Simulation summary

According to a dielectric-dependent hybrid with spin–orbit coupling, a Pb0.5Sr0.5HfO3/KNbO3 heterostructure, strained to Pb0.5Sr0.5HfO3 (001) (remark: this method failed a lab check: barrier for electrons) has an electron barrier from the first layer into the second of -2.042 eV. According to r2SCAN with HSE06 band edges, the CuAl2/InGaP2(001) contact (remark: this method failed its lab check) has an electron barrier of 0.64 eV and a hole barrier of 1.09 eV. According to DFT (r2SCAN), substitutional Sc on the Al or Ga site at the Al0.25Ga0.75As/GaAs(001) heterointerface (areal density 0.78 × 10¹⁴ cm⁻²) has a segregation energy (from the interior of GaAs) of -0.06 eV, a segregation energy (from the interior of Al0.25Ga0.75As) of 0.00 eV and a shift of the band offsets (Al0.25Ga0.75As less GaAs) of 0.00 eV. According to r2SCAN+rVV10 with HSE06 band edges, the interface between Ru(0001) and α-cristobalite-type SiO2(001) has an electron barrier of 3.59 eV. At the r2SCAN+rVV10 level, the interface between Co(0001) and SnO2(100) (remark: the interface didn't stay intact) shows a spacing of 1.31 Å. At the r2SCAN+rVV10 with HSE06 band edges level, R-3m RbErS2(0001) on Fd-3m La2Zr2O7(110) (remark: 4f levels left out) shows a valence offset (film less substrate) of 2.23 eV and a conduction offset (film less substrate) of -0.16 eV. According to r2SCAN+rVV10, Zn(0001) on ZrO2(210) (polar orthorhombic hafnia structure) (remark: this method failed a lab check: a work of adhesion's change between two substrates) has a work of separation of 0.79 J/m², a work of adhesion (at most twice the metal's surface energy) of 0.79 J/m² and a contact angle of 68 degrees. At the r2SCAN+rVV10 level, Hf5Te4(100) (I4/m)/ZnTiO3(10-14) (R-3) shows a shortest distance across of 2.05 Å and an interface dipole of -0.76 eV.